Simulation summary

- AgCuAl2Te4 (No. 121): HSEsol volume 28 A^3/atom
- YCuP (No. 109), substitutional La on the Y site (LaY), 1 out of 10: r2SCAN meta-GGA density of electronic states g(E) within roughly 0.4 eV on either side of the Fermi level 0.394 states/eV per atom